Simulation summary

PBEsol run on Al₄Zr₂C₅ (space group R3̄m, No. 166), neutral Va_C defect (next to 5 Al), calculated in a cell of 33 atoms finished: mean outward relaxation of the nearest neighbours around the defect = 0.095 Å, maximum host-atom displacement = 0.483 Å
PBE run on SrPd₂As₂ (space group I4/mmm, No. 139), neutral As_Pd defect, calculated in a cell of 25 atoms (remark: doubtful: the cell's symmetry or starting geometry may have kept it from a lower structure) finished: mean outward relaxation of the nearest neighbours around the defect = 0.233 Å, maximum host-atom displacement = 0.235 Å
LDA run on TiW₂HfSi₄ (space group Pmm2, No. 25), neutral Ti_W defect (site 1 of 2), calculated in a cell of 32 atoms finished: mean outward relaxation of the nearest neighbours around the defect = 0.022 Å, maximum host-atom displacement = 0.026 Å
r²SCAN run on ZrSiS (space group P4/nmm), neutral S vacancy, 24-atom cell finished: mean outward relaxation of the nearest neighbours around the defect = 0.020 Å, maximum host-atom displacement = 0.058 Å